Ca$_5$Sn$_4$ (space group C2/m)
functional: r2SCAN meta-GGA
bare Drude plasma energy: 1.67 eV
minimum unscreened ħω_p over polarizations: 0.97 eV
lowest volume plasmon energy E$_p$: 12.22 eV
total solar absorptance of an opaque surface: 55 %
visible light transmittance of a 10 nm film: 24 %
width of the hyperbolic region: 0.00 eV

Pd$_6$SnTe$_2$ (space group I4mm)
functional: r2SCAN meta-GGA
bare Drude plasma energy: 3.46 eV
minimum unscreened ħω_p over polarizations: 1.81 eV
lowest volume plasmon energy E$_p$: 14.36 eV
Q$_{LSP}$ (−ε′/ε″) at 633 nm: 0.50
total solar absorptance of an opaque surface: 37 %
visible light transmittance of a 10 nm film: 26 %

HfZrZnAl (space group I-4m2)
functional: r2SCAN meta-GGA
bare Drude plasma energy: 4.05 eV
minimum unscreened ħω_p over polarizations: 2.93 eV
lowest volume plasmon energy E$_p$: 16.27 eV
Q$_{LSP}$ (−ε′/ε″) at 633 nm: 0.01
total solar absorptance of an opaque surface: 43 %
visible light transmittance of a 10 nm film: 28 %

AuMn$_7$N$_2$ (space group P4/mmm)
functional: r2SCAN meta-GGA
bare Drude plasma energy: 3.08 eV
minimum unscreened ħω_p over polarizations: 3.03 eV
lowest volume plasmon energy E$_p$: 12.27 eV
total solar absorptance of an opaque surface: 53 %
visible light transmittance of a 10 nm film: 29 %
width of the hyperbolic region: 0.00 eV

W2Ni5Ir2 (space group P-1)
functional: r2SCAN meta-GGA
bare Drude plasma energy: 3.04 eV
minimum unscreened ħω_p over polarizations: 2.80 eV
total solar absorptance of an opaque surface: 35 %
visible light transmittance of a 10 nm film: 13 %
width of the hyperbolic region: 0.00 eV
average interband ε₂ between 800 and 2500 nm: 66

CuIn$_4$Ni (space group I4/mcm)
functional: r2SCAN meta-GGA
bare Drude plasma energy: 6.43 eV
minimum unscreened ħω_p over polarizations: 6.24 eV
lowest volume plasmon energy E$_p$: 12.13 eV
Q$_{LSP}$ (−ε′/ε″) at 633 nm: 0.55
total solar absorptance of an opaque surface: 28 %
visible light transmittance of a 10 nm film: 18 %

Y3Rh2Ge4 (space group C2/m)
functional: r2SCAN meta-GGA
bare Drude plasma energy: 2.85 eV
minimum unscreened ħω_p over polarizations: 2.07 eV
lowest volume plasmon energy E$_p$: 16.07 eV
total solar absorptance of an opaque surface: 48 %
visible light transmittance of a 10 nm film: 27 %
width of the hyperbolic region: 0.00 eV

CaLiPb (space group P$\bar{6}$m2)
functional: r2SCAN meta-GGA
bare Drude plasma energy: 2.59 eV
lowest volume plasmon energy E$_p$: 11.32 eV
total solar absorptance of an opaque surface: 54 %
visible light transmittance of a 10 nm film: 25 %
width of the hyperbolic region: 0.00 eV
average interband ε₂ between 800 and 2500 nm: 13